Simulation summary

Within r2SCAN meta-GGA, a substitutional strontium impurity at the zirconium site in orthorhombic PbZrO3 is found to have a strontium Bader net charge at a total defect charge of 0 of 1.59 e and a strontium Bader net charge at a total defect charge of -2 of 1.57 e. A substitutional strontium impurity at the boron site in cubic BAs [F-43m] was studied in r2SCAN meta-GGA, where its strontium Bader net charge at a total defect charge of +1 equals 1.21 e, its strontium Bader net charge at a total defect charge of 0 equals 1.22 e and its strontium Bader net charge at a total defect charge of -1 equals 1.22 e. A substitutional strontium impurity at the zinc site in ordered Mg0.25Zn0.75Se [P-43m] (ordered alloy) was studied in r2SCAN meta-GGA, where its strontium Bader net charge at a total defect charge of 0 equals 1.50 e. Within r2SCAN meta-GGA, a substitutional strontium impurity at the hafnium site in t-HfO2 (remark: this charge state isn't settled) is found to have a strontium Bader net charge at a total defect charge of 0 of 1.60 e and a strontium Bader net charge at a total defect charge of -2 of 1.57 e.